Simulation summary

Task: estimate the rev-vdW-DF2 result for ordered WS1.75Se0.25 [P3m1] (under uniaxial strain of -3% in the [11-20] direction, other dimensions fixed).
Answer: mean distance to the nearest neighbour 2.412 Å, shortest distance from S to its first shell of neighbours 2.397 Å and longest distance from S to its first shell of neighbours 2.423 Å